DFT results

Q: What does DD-PBE0 on HSE06 geometries give for Os on Al's site in alpha-Al2O3 (R-3c) (charge +2, spin 3/2, about C3 symmetry)?
A: The total net spin on aluminum atoms is 0.05 electrons, the total net spin on oxygen atoms is 0.83 electrons and the total net spin on osmium atoms is 2.12 electrons.

Task: estimate the r2SCAN on HSE06 geometries result for Be on Al's site next to Zn on Al's site in wurtzite AlN (P63mc) (charge -1, spin 1/2, about Cs symmetry).
Answer: total net spin on aluminum atoms 0.01 electrons, total net spin on beryllium atoms -0.01 electrons, total net spin on nitrogen atoms 0.94 electrons and total net spin on zinc atoms 0.05 electrons